Calculated properties

* AlGa2P3 (Cm), under an applied pressure of 2 GPa: WC harmonic average of the effective mass of holes over crystal directions 0.314 m₀
* Al4GaBAs6 (P3m1): DFT-PBEsol Debye temperature (elastic) 380.7 K
* CoAl2Nb (I4/mmm), ferromagnetic: DFT-PBEsol volume 14.3 Å3/atom
* Cu3V (P63/mmc): DFT-PBEsol (remark: not the ground state) speed of sound (shear waves, polycrystal) 2.708 km s⁻¹, Debye temperature (elastic) 395.1 K